First-principles data

1. interstitial Si near the interface of Si4O5N2 on Si(001), Δz = 1.6 Å into Si from interface 1, 5 Si bonded in the +2 state, 4 Si in the -1 state: HISS (remark: one site in one model; one charge is only metastable; the defect moves or rebonds away from this site; the same calculation in HSE06 missed its lab check) transition level above valence band of Si (0/-1) 1.63 eV
2. interstitial H near the interface of SiO2 on Si(001) (model 2), 3.9 Å into the amorphous SiO2 from interface 1, bonded to 1 H at charge +1, bonded to 1 H at charge -1: HISS (remark: one site in one model; its rebonding leaves an atom further out short of a bond; the defect moves or rebonds away from this site; the same calculation in HSE06 missed its lab check) transition level above valence band of Si (+1/0) 0.35 eV, transition level above valence band of Si (0/-1) 1.21 eV
3. O vacancy near an interface of the HfO$_2$/SiO$_2$/Si(001) stack, second SiO$_2$/HfO$_2$ interface (3), 0.4 Å into the amorphous SiO$_2$, mixed site with 2 Hf and 1 Si bonds: HSE06 hybrid DFT (remark: one site in one model; one charge is only metastable; this method missed its lab check) transition level above valence band of Si (+1/0) -1.43 eV, transition level below conduction band of Si (+1/0) 2.56 eV, transition level above valence band of amorphous HfO2 (+1/0) 1.78 eV, transition level below conduction band of amorphous HfO2 (+1/0) 3.77 eV, transition level above valence band of amorphous SiO2 (+1/0) 2.42 eV, transition level below conduction band of amorphous SiO2 (+1/0) 5.06 eV